| Formula | Space group | System | Functional | Remark | Result |
|---|---|---|---|---|---|
| Mg4HgSSe4 | R3m | - | DFT (PBEsol) | - | softest optical mode frequency at q = 0 (negative if unstable) 21.57 cm⁻¹ |
| In3Sn | Pmmn | - | PET-OMAD-S (machine-learned potential) | doubtful: it relaxed to a cell whose proportions differ from the given one's by over 8% | softest optical mode frequency at q = 0 (negative if unstable) 25.40 cm⁻¹ |
| ordered Ga0.5Al0.5P | P-4m2, #115 | P = 6 GPa | DFT (PBEsol) | - | softest optical mode frequency at q = 0 (negative if unstable) 101.7 cm⁻¹; average κ_L at 300 K 49.88 W/(m·K); lattice thermal conductivity perpendicular to the c axis at 300 K 51.95 W/(m·K); κ_L along the c axis at 300 K 45.75 W/(m·K); lattice thermal conductivity (κ_xx + κ_yy + κ_zz)/3 at 300 K with one isotope per element 51.00 W/(m·K) |
| ZnIr2Ge | Fm-3m, #225 | - | MACE-MPA-0 (machine-learned potential) | - | softest optical mode frequency at q = 0 (negative if unstable) 130.8 cm⁻¹ |
| InSiS3 | P-31m, #162 | (0001) plane strained biaxially by -0.5% | r2SCAN+D3(BJ) | - | softest optical mode frequency at q = 0 (negative if unstable) 59.11 cm⁻¹ |
| Nb2HfC | Cmmm, #65 | - | MACE-MPA-0 (machine-learned potential) | - | softest optical mode frequency at q = 0 (negative if unstable) 93.98 cm⁻¹ |
| Al2RhRu3Ti2 | I-4m2, #119 | - | PET-MAD-S 1.6 (machine-learned potential) | - | softest optical mode frequency at q = 0 (negative if unstable) 142.1 cm⁻¹ |
| PdSn2TeS4Se | P1, #1 | - | rVV10 | - | softest optical mode frequency at q = 0 (negative if unstable) 57.84 cm⁻¹ |
| ZnBe2Se3 | Cc, #9 | (001) plane strained biaxially by +3.6% | DFT (PBEsol) | - | softest optical mode frequency at q = 0 (negative if unstable) 73.88 cm⁻¹; mean clamped-ion dielectric constant 6.535; n_avg (long-wavelength limit, mean over directions) 2.556 |
| In5AlP6 | R3 | - | r2SCAN meta-GGA | - | softest optical mode frequency at q = 0 (negative if unstable) 57.81 cm⁻¹ |
| Rh2SrAs2 | P3221, #154 | constrained to the SrRh2P2 lattice | PET-MAD-S 1.6 (machine-learned potential) | - | softest optical mode frequency at q = 0 (negative if unstable) 77.21 cm⁻¹ |
| ordered In0.5Ga0.5S | R3m, #160 | uniaxial [0001] strain of +0.5% | r2SCAN+D3(BJ) | - | softest optical mode frequency at q = 0 (negative if unstable) 20.61 cm⁻¹ |
| Sr2LuSbO6 | C2/m | - | r2SCAN meta-GGA | - | softest optical mode frequency at q = 0 (negative if unstable) 66.94 cm⁻¹; mean clamped-ion dielectric constant 3.762; n_avg (long-wavelength limit, mean over directions) 1.940 |
| GaB4N3P2 | Imm2, #44 | - | r2SCAN meta-GGA | - | softest optical mode frequency at q = 0 (negative if unstable) 105.5 cm⁻¹ |
| ordered W0.8Mo0.2 | Fmmm, #69 | uniaxial ε_[010] = +2.4%, ε_⊥ = 0 | DFT (PBEsol) | - | softest optical mode frequency at q = 0 (negative if unstable) 79.39 cm⁻¹ |
| Al5PBi2Sb2 | R3m, #160 | (0001) plane strained biaxially by +1.6% | DFT (PBEsol) | - | softest optical mode frequency at q = 0 (negative if unstable) 28.15 cm⁻¹ |
| TlNbOBr4 | C2 | at 3 GPa | r2SCAN+rVV10 | - | softest optical mode frequency at q = 0 (negative if unstable) 36.71 cm⁻¹ |
| TiNbGaAl | Pmmm | +2% biaxial strain in the (100) plane, other dimensions held | HSE06 hybrid DFT | - | softest optical mode frequency at q = 0 (negative if unstable) 161.6 cm⁻¹ |
| Co2LiP2 | I4/mmm, #139 | - | DFT (PBEsol) | - | softest optical mode frequency at q = 0 (negative if unstable) 214.9 cm⁻¹ |
| TiWSi2C4 | P3m1 | - | DFT (PBEsol) | - | softest optical mode frequency at q = 0 (negative if unstable) 76.43 cm⁻¹ |
| Ga2Ti4VTa | I4/mmm, #139 | (001) plane strained biaxially by +2% | HSE06 hybrid DFT | doubtful | softest optical mode frequency at q = 0 (negative if unstable) 43.28 cm⁻¹ |
| NaLaVO4 | P4/nmm | -2.25% uniaxial strain along [001], other dimensions held | SevenNet-0 (machine-learned potential) | not the ground state | softest optical mode frequency at q = 0 (negative if unstable) 62.95 cm⁻¹ |
| CdCu2SiSeTe3 | Cm, #8 | uniaxial ε_[100] = -3%, ε_⊥ = 0 | HISS | - | softest optical mode frequency at q = 0 (negative if unstable) 47.03 cm⁻¹ |
| Ca2SrN2 | P-3m1, #164 | - | DFT (PBEsol) | - | softest optical mode frequency at q = 0 (negative if unstable) 81.29 cm⁻¹; mean clamped-ion dielectric constant 6.142; n_avg (long-wavelength limit, mean over directions) 2.478 |